Calculated properties

DFT (r2SCAN) predicts that a single C atom inserted into amorphous Ta₄N₅ (in one cell, at the most stable site, with nearby atoms Ta 2.10, Ta 2.15, Ta 2.19, Ta 2.22, Ta 2.26 Å away, without zero-point energy) (remark: not checked against measurements; the glass itself settled at a site, which makes this unsure; a learned potential made the glass) has a solution energy at the most stable site (per atom, from diamond) of 0.37 eV. scalar-relativistic PBE0 predicts that the Zn + Sr system (two neutral atoms in free space) (lowest electronic state found, spin-unrestricted) (remark: unlike r2SCAN's) has a N_α − N_β at R = 0.25 Å of 0.00 and a N_α − N_β at R = 2.6 Å of 0.00. r2SCAN+rVV10 predicts that polar orthorhombic (Pca21) HfO2 with Al on 12.5% of the cation sites and compensating vacancies on 3.12% of the O sites, with the dopants filling adjacent cation planes in turn, normal to the polar phase's a axis (stress-free, Hf28Al4O62 cell) has a volume per cation site of 32.88 Å³ and an average anion off-centering along the polar direction, relative to the fluorite sites of 0.184 Å. DD-r2SCAN predicts that hafnium incorporated on the aluminum sublattice in α-alumina [R-3c] (net spin 0 μB at charge -1 and 1 μB at charge -2) has a (−/2−) thermodynamic transition level above the valence band edge of 9.10 eV and a (−/2−) thermodynamic transition level below the conduction band edge of 1.05 eV. r2SCAN+rVV10 gives Hf(NMe2)4 adsorbed on amorphous HfO2 with 6.7 OH per nm² (coverage 0.84 per nm², intact) (remark: one small patch, and a learned potential made the glass; at best metastable, as a reacted form is lower in r2SCAN+rVV10; a bond of the surface opens) a Bader net charge on the adsorbed molecule or its fragments of 0.07 e and an adsorption-induced vacuum level shift of -0.16 eV. vdW-DF2 gives WOCl₄/NiAl(110), clean surface (coverage 1.08 per nm², intact) (remark: the same calculation in r2SCAN+rVV10 missed its lab check; partly dissociated, with a bond stretched by over 18%) an adsorption energy, negative when adsorption is favourable of -1.56 eV. r2SCAN-D4/SMD//B3LYP-D4 gives the aqueous cleavage of the Si-N bond of Si(OPO(OH)2)(OH)2-NHSiH3 (a cluster model of nitride in phosphoric acid) by HF (3 further explicit waters, etchant at 1 mol/L, associative path) (remark: this method missed its lab check; the change with temperature is unreliable; ωB97M-V's Si-N barriers are far below those from measured etch rates) a log10 of the Eyring rate constant per bond (s⁻¹) at 80 °C and 1 M etchant of 8.3. ωB97M-V//ωB97X-D3(BJ) predicts that the gas-phase dissociation InCpMe → InMe + Cp (remark: not checked against measurements) has a BDE(0 K) of 1.15 eV. optB88-vdW//rev-vdW-DF2 predicts that the reaction Cu(P(CH3)3)(acac)* → Cu(P(CH3)3)* + acac* on Al-terminated θ-CuAl2(001) (acac: acetylacetonate) (remark: the same calculation in rev-vdW-DF2 missed its lab check; the barrier may be too low, as DFT didn't follow the whole path) has a saddle-point energy with respect to the gaseous reactant of -3.79 eV. DD-r2SCAN gives carbon incorporated on the silicon sublattice adjacent to boron incorporated on the silicon sublattice in beta-silicon nitride (in its lowest form at each charge) (remark: the pair may not be bound; not checked against measurements) a min eig(P_ij), elastic dipole tensor, q = -1, E_F − E_VBM = 0 (positive for expansion) of -30.8 eV, an intermediate principal value of the elastic dipole tensor (positive = expansive) for charge state -1, Fermi level at the VBM of -29.5 eV and a largest eigenvalue of the defect force-dipole tensor at charge -1, with the Fermi level at the valence band edge (positive when the defect expands the lattice) of -28.6 eV. rev-vdW-DF2 gives SiH₂F₂(ads) → SiH₂F(ads) + F(ads) on Si-terminated C54-phase TiSi₂(111) a stretched F-Si bond length in the TS geometry (bond breaking) of 2.17 Å, an imaginary frequency of the transition state (magnitude, rigid slab) of 167 1/cm, a transition-state net Bader charge of the adsorbate of -0.94 e and a ZPE correction to the forward barrier of 0.01 eV. transition-state theory on optB88-vdW//r2SCAN+rVV10 (no better than guessing on published processes) predicts that the initial uptake of MoO2Cl2 after the inhibitor acetylacetone (enol) (100 Pa; a full layer wherever it stays) on clean W(110) compared with amorphous HfO₂ with an OH density of 6.7 nm⁻² (precursor at 10 Pa) (remark: r2SCAN+rVV10 missed its lab check on sticking probabilities; first steps on ideal surfaces, not a film's selectivity; one patch of a glass that a learned potential made; this approach missed its lab check on selectivity; uptake on HfO2 is rough; uptake on W(110) is rough) has a log10(R_W(110)/R_HfO₂) for uptake at 250 °C of 3.1. r2SCAN on r2SCAN+rVV10 geometries gives a vacuum-separated ZrO₂ (100) slab containing 6 cation planes and constructed from the non-centrosymmetric orthorhombic structure (space group Pca2_1) (polar axis c, 1×2 cell, bare, doped with 1 Ge for Zr per 51 Å² cell, dopants in the middle layers) (remark: not checked against measurements; includes the doped film's leaving its phase) a ΔE_sol(Ge) (rutile GeO₂ in, monoclinic ZrO₂ out) of -0.201 eV per Ge and an unsigned change in vacuum-level step relative to the undoped film of 0.02 eV. ωB97X-D3(BJ) gives the gas-phase formation of TaH(CH₃)₃Cl and SiH₃SiH₂Cl from Ta(CH₃)₃Cl₂ and Si₂H₆ via ligand exchange a ΔS‡ (298 K, 1 bar, singlet path, vs. separated reactants) of -172.7 J/(mol K) and a ZPVE term in the enthalpy barrier for the singlet channel with respect to infinitely separated reactants of 9.2 kJ/mol. hybrid DFT (HSE06) gives N on Al's site in wurtzite AlN [P63mc] (charge -1, spin 1/2, about Cs symmetry, nucleus: N with 4 Al at 1.80 to 2.22 Å, 2.7 Å from the atom with the most spin) a smallest-magnitude principal value of the ¹⁴N hyperfine tensor of 1.10 MHz, a ¹⁴N HFC principal value A_ii (second largest in magnitude) of 1.13 MHz, a principal ¹⁴N hyperfine coupling constant of largest magnitude of 5.48 MHz and a part of the ¹⁴N hyperfine constant a_iso due to core-electron spin polarization of -1.25 MHz. HSE06 on r2SCAN geometries predicts that SiGe (F-43m) with B on 3.7% of the Ge sites (8.7×10²⁰ cm⁻³) (ordered alloy, periodic array of neutral dopants, at the undoped r2SCAN lattice, no spin-orbit coupling) (remark: this method missed its lab check) has an optical effective mass of the undoped host at the same hole concentration in the rigid-band approximation of 0.329 mₑ and a bare plasma energy for the same number of holes in the rigid bands of the undoped host of 1.91 eV.